DFT results

Q: What does HSE06+D3(BJ) give for AlPSeS2 [C2/m]?
A: The AlPSe3–AlPS3 mixing energy (C2/m endmembers as reference) is 32.44 meV atom⁻¹.